crystal  symmetry  system  theory  remark  result
amorphous InGaZnO4  -  O atom (bonded to 1 In, 1 Ga and 1 Zn; 3.65 Å from the defect) at an O vacancy (charge 0; the missing O was bonded to 1 In, 1 Ga and 2 Zn; nearest metals Ga at 1.7 Å, Zn at 1.8 Å, Zn at 2.3 Å, In at 2.4 Å and Zn at 3.2 Å)  HSE06 on r2SCAN geometries  such values missed their lab check; a learned potential made the glass; the sign means little, as η is near 1  C_Q(¹⁷O) 4.80 MHz
amorphous SiO2 surface bearing 4.1 Si-CH3 groups per square nanometer  -  etch step (*O)3Si(CH3) + HCl(g) → (*O)3SiCl + CH4(g) (HCl replacing CH3), Si site with initial Si-O bond lengths of 1.62, 1.64 and 1.67 Å and Si-C of 1.85 Å, cleavage of the 1.85 Å bond, 1.45 nm² surface cell  r2SCAN+rVV10  may include the release of crowding strain; one patch of a glass that a learned potential made; one site of one small amorphous model  slab HOMO energy vs. vacuum after reaction, with any gas-phase product removed -7.52 eV; vacuum-aligned lowest unoccupied level of the product slab, free of gaseous products -1.35 eV; shift in the out-of-plane dipole per cell relative to the pre-step surface (positive toward vacuum, after reaction and loss of any volatile product) -0.20 e Å
SnO2:Ta (P42/mnm, 3.12% of Sn sites, [Ta] = 8.6×10²⁰ cm⁻³)  -  neutral dopants arranged periodically, fixed undoped r2SCAN cell, without spin-orbit interaction  LAK on r2SCAN geometries  the same calculation in HSE06 missed its lab check  Burstein–Moss shift ΔEBM (undoped host, rigid bands, same electron concentration) 1.238 eV; optical effective mass of the undoped host in the rigid-band approximation at the same electron concentration 0.381 m₀; unscreened intraband plasma energy ħω_p of the dopant-free host with the Fermi level rigidly shifted to the same electron density 1.77 eV
Cu  #225  cleavage along the (310) plane, bulk interplanar distance at the cut d = 0.56 Å  r²SCAN  -  broken-bond density 69.3 per nm²; longitudinal elastic constant normal to the plane 224 GPa